{"compound": "cubic Fe2 Ga1 W1", "space_group": "Fm-3m", "method": "r²SCAN", "imaginary part of the dielectric constant due to interband transitions at 3 eV": 26, "imaginary part of the dielectric constant due to interband transitions at 5 eV": 10}
{"compound": "tetragonal Ga8 In1", "space_group": "I4/mmm", "method": "r²SCAN", "imaginary part of the dielectric constant due to interband transitions at 3 eV": 4.6, "imaginary part of the dielectric constant due to interband transitions at 5 eV": 0.96}
{"compound": "rhombohedral Bi2 Ca1 Hf1", "space_group": "R-3m", "method": "r²SCAN+rVV10", "imaginary part of the dielectric constant due to interband transitions at 0.5 eV": 5.6, "imaginary part of the dielectric constant due to interband transitions at 0.75 eV": 7.8, "imaginary part of the dielectric constant due to interband transitions at 1 eV": 22, "imaginary part of the dielectric constant due to interband transitions at 1.25 eV": 23, "imaginary part of the dielectric constant due to interband transitions at 1.5 eV": 23, "imaginary part of the dielectric constant due to interband transitions at 2 eV": 8.6}
{"compound": "orthorhombic Br1 Hg2 Tl1", "space_group": "Cmcm", "method": "r²SCAN+rVV10", "imaginary part of the dielectric constant due to interband transitions at 3 eV": 13, "imaginary part of the dielectric constant due to interband transitions at 5 eV": 6.2}
{"compound": "monoclinic Pd3 Sc1 Zr1", "space_group": "C2/m", "method": "r²SCAN", "imaginary part of the dielectric constant due to interband transitions at 0.5 eV": 57, "imaginary part of the dielectric constant due to interband transitions at 0.75 eV": 40, "imaginary part of the dielectric constant due to interband transitions at 1 eV": 29, "imaginary part of the dielectric constant due to interband transitions at 1.25 eV": 25, "imaginary part of the dielectric constant due to interband transitions at 1.5 eV": 19, "imaginary part of the dielectric constant due to interband transitions at 2 eV": 13}
{"compound": "tetragonal Ag1 Mn1 Zn6", "space_group": "P4/mmm", "method": "r²SCAN", "imaginary part of the dielectric constant due to interband transitions at 0.5 eV": 50, "imaginary part of the dielectric constant due to interband transitions at 0.75 eV": 33, "imaginary part of the dielectric constant due to interband transitions at 1 eV": 24, "imaginary part of the dielectric constant due to interband transitions at 1.25 eV": 29, "imaginary part of the dielectric constant due to interband transitions at 1.5 eV": 34, "imaginary part of the dielectric constant due to interband transitions at 2 eV": 22}
{"compound": "NiSnBi", "space_group": "R-3m", "method": "r²SCAN+rVV10", "imaginary part of the dielectric constant due to interband transitions at 0.5 eV": 40, "imaginary part of the dielectric constant due to interband transitions at 0.75 eV": 42, "imaginary part of the dielectric constant due to interband transitions at 1 eV": 45, "imaginary part of the dielectric constant due to interband transitions at 1.25 eV": 35, "imaginary part of the dielectric constant due to interband transitions at 1.5 eV": 24, "imaginary part of the dielectric constant due to interband transitions at 2 eV": 20}
{"compound": "tetragonal Ga8 La2 Ni1", "space_group": "P4/mmm", "method": "r²SCAN", "imaginary part of the dielectric constant due to interband transitions at 0.5 eV": 95, "imaginary part of the dielectric constant due to interband transitions at 0.75 eV": 59, "imaginary part of the dielectric constant due to interband transitions at 1 eV": 41, "imaginary part of the dielectric constant due to interband transitions at 1.25 eV": 40, "imaginary part of the dielectric constant due to interband transitions at 1.5 eV": 35, "imaginary part of the dielectric constant due to interband transitions at 2 eV": 29}
{"compound": "tetragonal Co2 Pt1 Zr2", "space_group": "P4/mbm", "method": "r²SCAN", "imaginary part of the dielectric constant due to interband transitions at 0.5 eV": 60, "imaginary part of the dielectric constant due to interband transitions at 0.75 eV": 44, "imaginary part of the dielectric constant due to interband transitions at 1 eV": 37, "imaginary part of the dielectric constant due to interband transitions at 1.25 eV": 31, "imaginary part of the dielectric constant due to interband transitions at 1.5 eV": 31, "imaginary part of the dielectric constant due to interband transitions at 2 eV": 23}
{"compound": "tetragonal Co1 Cr1 Ru2", "space_group": "P4/mmm", "method": "r²SCAN", "imaginary part of the dielectric constant due to interband transitions at 3 eV": 30, "imaginary part of the dielectric constant due to interband transitions at 5 eV": 6.9}
{"compound": "tetragonal Pb1 Te3", "space_group": "I4/mmm", "method": "r²SCAN+rVV10", "imaginary part of the dielectric constant due to interband transitions at 0.5 eV": 26, "imaginary part of the dielectric constant due to interband transitions at 0.75 eV": 33, "imaginary part of the dielectric constant due to interband transitions at 1 eV": 12, "imaginary part of the dielectric constant due to interband transitions at 1.25 eV": 9.0, "imaginary part of the dielectric constant due to interband transitions at 1.5 eV": 8.4, "imaginary part of the dielectric constant due to interband transitions at 2 eV": 29}
{"compound": "orthorhombic Nb6 Ta5 W1", "space_group": "Immm", "method": "r²SCAN", "imaginary part of the dielectric constant due to interband transitions at 3 eV": 20, "imaginary part of the dielectric constant due to interband transitions at 5 eV": 23}
{"compound": "tetragonal Cu3 Y2 Zn5", "space_group": "P-4m2", "method": "r²SCAN", "imaginary part of the dielectric constant due to interband transitions at 3 eV": 7.4, "imaginary part of the dielectric constant due to interband transitions at 5 eV": 6.8}
{"compound": "tetragonal B2 Cu2 Ga1 Rh5", "space_group": "P4/mbm", "method": "r²SCAN", "imaginary part of the dielectric constant due to interband transitions at 3 eV": 13, "imaginary part of the dielectric constant due to interband transitions at 5 eV": 7.5}
{"compound": "tetragonal Ga9 Sc1 Y2", "space_group": "P4/mmm", "method": "r²SCAN", "imaginary part of the dielectric constant due to interband transitions at 0.5 eV": 66, "imaginary part of the dielectric constant due to interband transitions at 0.75 eV": 24, "imaginary part of the dielectric constant due to interband transitions at 1 eV": 19, "imaginary part of the dielectric constant due to interband transitions at 1.25 eV": 36, "imaginary part of the dielectric constant due to interband transitions at 1.5 eV": 43, "imaginary part of the dielectric constant due to interband transitions at 2 eV": 35}
{"compound": "hexagonal In1 Mg2 N1", "space_group": "P63/mmc", "method": "r²SCAN", "imaginary part of the dielectric constant due to interband transitions at 0.5 eV": 121, "imaginary part of the dielectric constant due to interband transitions at 0.75 eV": 25, "imaginary part of the dielectric constant due to interband transitions at 1 eV": 22, "imaginary part of the dielectric constant due to interband transitions at 1.25 eV": 16, "imaginary part of the dielectric constant due to interband transitions at 1.5 eV": 7.7, "imaginary part of the dielectric constant due to interband transitions at 2 eV": 3.3}
{"compound": "rhombohedral Fe4 Mn1 Si2 V1", "space_group": "R-3m", "method": "r²SCAN", "imaginary part of the dielectric constant due to interband transitions at 0.5 eV": 23, "imaginary part of the dielectric constant due to interband transitions at 0.75 eV": 15, "imaginary part of the dielectric constant due to interband transitions at 1 eV": 15, "imaginary part of the dielectric constant due to interband transitions at 1.25 eV": 20, "imaginary part of the dielectric constant due to interband transitions at 1.5 eV": 27, "imaginary part of the dielectric constant due to interband transitions at 2 eV": 31}
{"compound": "trigonal Al12 Cu7 La2", "space_group": "P-3", "method": "r²SCAN", "imaginary part of the dielectric constant due to interband transitions at 3 eV": 14, "imaginary part of the dielectric constant due to interband transitions at 5 eV": 6.1}
{"compound": "monoclinic Au2 Pd8 Y1", "space_group": "C2/m", "method": "r²SCAN", "imaginary part of the dielectric constant due to interband transitions at 3 eV": 11, "imaginary part of the dielectric constant due to interband transitions at 5 eV": 5.9}
{"compound": "CaIrSi2", "space_group": "Cmcm", "method": "r²SCAN", "imaginary part of the dielectric constant due to interband transitions at 3 eV": 8.5, "imaginary part of the dielectric constant due to interband transitions at 5 eV": 7.2}
{"compound": "cubic Co1 Mg1 Ru1 Sn1", "space_group": "F-43m", "method": "r²SCAN", "imaginary part of the dielectric constant due to interband transitions at 0.5 eV": 18, "imaginary part of the dielectric constant due to interband transitions at 0.75 eV": 27, "imaginary part of the dielectric constant due to interband transitions at 1 eV": 28, "imaginary part of the dielectric constant due to interband transitions at 1.25 eV": 35, "imaginary part of the dielectric constant due to interband transitions at 1.5 eV": 30, "imaginary part of the dielectric constant due to interband transitions at 2 eV": 17}
{"compound": "tetragonal Cr1 Rh2 Ru1", "space_group": "I4/mmm", "method": "r²SCAN", "imaginary part of the dielectric constant due to interband transitions at 0.5 eV": 78, "imaginary part of the dielectric constant due to interband transitions at 0.75 eV": 79, "imaginary part of the dielectric constant due to interband transitions at 1 eV": 78, "imaginary part of the dielectric constant due to interband transitions at 1.25 eV": 77, "imaginary part of the dielectric constant due to interband transitions at 1.5 eV": 72, "imaginary part of the dielectric constant due to interband transitions at 2 eV": 42}
{"compound": "YTe2", "space_group": "Immm", "method": "r²SCAN+rVV10", "imaginary part of the dielectric constant due to interband transitions at 3 eV": 5.3, "imaginary part of the dielectric constant due to interband transitions at 5 eV": 10}
{"compound": "trigonal Ag1 Au2 Ca1 Zn2", "space_group": "P-3m1", "method": "r²SCAN", "imaginary part of the dielectric constant due to interband transitions at 3 eV": 4.5, "imaginary part of the dielectric constant due to interband transitions at 5 eV": 4.3}